{"compound": "ZrO2:B (Pca2₁, 6.25% cation-site substitution, 1.56% of O sites vacant for charge balance)", "system": "unstressed, disorder represented by a single Zr30B2O63 quasirandom cell", "method": "r2SCAN+rVV10", "mass density ρ [g/cc]": 5.783, "effective polar phonon frequency [cm^-1]": 313}
{"compound": "amorphous InGaZnO4 cooled from the melt at 270 K/ps", "system": "Ga atom (bonded to 4 O; 2.54 Å from the defect) at an O vacancy holding one H (charge +1; as H on metal; the missing O was bonded to 1 In and 3 Zn; nearest metals Zn at 1.9 Å, Zn at 2.3 Å, In at 2.6 Å, Zn at 2.9 Å and Ga at 3.2 Å)", "method": "DFT-r2SCAN", "remark": "such values missed their lab check; a learned potential made the glass; includes a lasting rearrangement of the glass; the sign means little, as η is near 1", "⁷¹Ga quadrupolar coupling constant C_Q [MHz]": -18.0, "electric-field-gradient (EFG) asymmetry η": 0.95}
{"compound": "Si", "space_group": "Fd-3m, No. 227", "system": "ordered alloy with Se substituting for 1 of 16 Si atoms, neutral Si15Se supercell, space group F-43m, uniaxial tension along [111], all other stress components relaxed", "method": "DFT-r2SCAN", "remark": "the structure may change to another form before the highest stress", "σ_true at 15% tensile strain [GPa]": 16.0, "σ_true at 17.5% tensile strain [GPa]": 16.6, "σ_true at 18.8% tensile strain [GPa]": 16.4, "σ_true at 20% tensile strain [GPa]": 15.5}
{"compound": "Σ27 (115)[1-10] symmetric tilt grain boundary in rock-salt MgO", "method": "DFT-HSE06", "remark": "from thin grains and few k-points, so it can be tenths of an eV off; the two grains' band edges are offset, which narrows the gap", "computed energy gap Eg [eV]": 4.84, "highest occupied level minus bulk valence band maximum [eV]": 0.00, "lowest empty level referenced to the bulk CBM [eV]": -1.53}
{"compound": "C", "space_group": "Fd-3m, No. 227", "system": "Hf_C at the (111) intrinsic stacking fault, net charge 0 e", "method": "PBEsol on rescaled r2SCAN geometries (VASP)", "remark": "not checked against measurements", "segregation energy at the site closest to the fault plane (negative = bound) [eV]": -0.975}
{"compound": "bromine-terminated Ge(111) surface", "system": "reaction H2(g) + Br* → H* + HBr(g) (exchange with a surface group; the two bonds swap partners) at a surface Ge atom, lateral cell area of 1.25 nm²", "method": "RPBE//r2SCAN+rVV10", "remark": "not checked against measurements", "overall reaction energy, from separated reactants to separated products [eV]": 0.29, "reaction energy to the adsorbed product state, referenced to the separated reactants, before desorption [eV]": 0.36, "energy cost of desorbing the gaseous product from the surface [eV]": -0.06}
{"compound": "clean W(110) vs. amorphous SiO2 with 4.1 OH/nm²", "system": "initial uptake of tricarbonyl(trimethylenemethane)ruthenium after the inhibitor (dimethylamino)trimethylsilane (100 Pa; a layer with a one-molecule gap in each cell wherever it stays), precursor supplied at 10 Pa", "method": "transition-state theory on rev-vdW-DF2//r2SCAN+rVV10 (no better than guessing on published processes)", "remark": "this method missed its lab check on sticking probabilities; first steps on ideal surfaces, not a film's selectivity; one patch of a glass that a learned potential made; the limits are for a further step that takes 1 s or no time; the reference surface relaxed to a lower form; the slab has a lower form; this approach missed its lab check on selectivity; uptake on SiO2 is rough; uptake on W(110) may be too high", "lower bound on the uptake rate on W(110) relative to that on SiO2 at 250 °C, as log10": 16.8, "upper limit of the log10 uptake-rate ratio W(110)/SiO2 at 250 °C": 19.3}
{"compound": "gas-phase ion-pair formation e⁻ + AlH2(NMe2) → AlH2⁺ + NMe2⁻ + e⁻", "method": "PBE0-D3(BJ)//ωB97X-D3(BJ)", "remark": "not checked against measurements", "Eth (thermochemical, 0 K) [eV]": 10.66}
{"compound": "a-In–Ga–Zn–O with cation ratio In:Ga:Zn = 5:1:3", "system": "O atom (of a hydroxyl; neighbours In at 2.21 Å (which has 6 O), In at 2.25 Å (5 O), In at 2.37 Å (6 O); H at 1.000 Å; 1.0 Å from the defect) at interstitial H (charge +1; as a hydroxyl; nearest metals Zn at 2.3 Å, In at 2.6 Å, In at 2.7 Å, In at 2.8 Å and In at 2.9 Å)", "method": "r2SCAN ΔSCF", "remark": "a learned potential made the glass; without the cell's charged background, about 0.2 eV higher per unit of positive charge", "O 1s core-level binding energy shift relative to the O average in the defect-free film [eV]": 0.88}
{"compound": "Ir", "space_group": "Fm-3m", "system": "free-standing 1.78 nm thick (111) film, 8 atomic layers, with 7.8 O atoms/nm² adsorbed in an ordered layer on the top face, 300 K, current along [1-21]", "method": "PBEsol + non-self-consistent spin-orbit coupling on rescaled r2SCAN geometries", "remark": "not checked against measurements", "ballistic conductance per unit width G/W [G₀/nm]": 31.2, "ballistic Landauer conductance per cross-sectional area G/A [×10¹⁵ S/m²]": 1.37, "ballistic conductance per unit area relative to bulk": 0.711, "conductivity ratio σ/σ_bulk assuming equal, constant relaxation times": 0.520, "ballistic conductance ratio G/G_clean (same crystallographic direction)": 0.859}
{"compound": "Au adatom on Al/Au-terminated fluorite AuAl2(110)", "system": "unreconstructed surface", "method": "r2SCAN + transition-state theory with r2SCAN vibrations", "remark": "this method missed its lab check on pure metals' adatoms; may depend on the cell's size; this ideal face wouldn't be stable in equilibrium", "log10 of the defect diffusivity perpendicular to [-110] in cm²/s at 300 °C": -12.9}
{"compound": "gaseous PHMe⁻", "system": "singlet, anion of: hydrido(methyl)phosphorus", "method": "ωB97X-D3(BJ)", "P(center)–H(ligand) distance [Å]": 1.432, "phosphorus–carbon distance [Å]": 1.893, "θ_C-P-H [degrees]": 96}
{"compound": "In0.25Ga0.75N(0001) with H background coverage around the reaction site", "system": "reaction Mg(C5H5)2(g) + NH2* → NH(MgC5H5)* + C5H6(g) (exchange with a surface group; the two bonds swap partners) at a surface Ga atom, H on 3 of every 4 surface atoms, including a neighbouring Ga, 1.11 nm² slab cell", "method": "r2SCAN+rVV10", "remark": "one random arrangement of the alloy; the saddle covers only a later part of the step", "zero-point correction to the activation barrier (from an intermediate) [eV]": -0.08, "ZPE correction to the apparent activation barrier, measured from the separated reactants [eV]": -0.04}
{"compound": "fcc Al(111)/Al(111) interface with 3.2 × 10¹⁴ O atoms/cm² between the two sides", "system": "written bottom/top, close-packed rows ∥, the two leads aligned with each other", "method": "DFT-r2SCAN", "remark": "an idealized interface", "min. O-Al interatomic distance, d_min [Å]": 1.84}
{"compound": "Ru(10-15) with an adsorbed Me-amd layer", "system": "1.35 nm² cell, Me-amd: N,N'-dimethylacetamidinate", "method": "r2SCAN+rVV10//rev-vdW-DF2", "remark": "not checked against measurements; a forced packing, past saturation", "average formation energy ΔE_form per adsorbed species at 4.4 adsorbates/nm², with gaseous CH4, NH3 and H2 as references [eV]": 3.63, "average formation energy ΔE_form per adsorbed species at 5.2 adsorbates/nm², with gaseous CH4, NH3 and H2 as references [eV]": 4.53}
{"compound": "substrate-free ZrO2 film with a thickness of 8 cation layers, cut parallel to the (011) plane of the polar Pca21 crystal", "system": "ε_biaxial = -3%, bare slab, polar axis ∥ [001], +/− faces defined by as-cut P", "method": "r2SCAN+rVV10", "remark": "not checked against measurements; the film left that phase as it relaxed, and what it became depends on the search", "out-of-plane distance between metal-ion layers 1 and 2, numbered from the positively poled face [Å]": 1.241, "out-of-plane distance between metal-ion layers 2 and 3, numbered from the positively poled face [Å]": 2.483, "out-of-plane distance between metal-ion layers 3 and 4, numbered from the positively poled face [Å]": 1.397, "out-of-plane distance between metal-ion layers 4 and 5, numbered from the positively poled face [Å]": 2.370, "out-of-plane distance between metal-ion layers 5 and 6, numbered from the positively poled face [Å]": 1.395, "out-of-plane distance between metal-ion layers 6 and 7, numbered from the positively poled face [Å]": 2.482}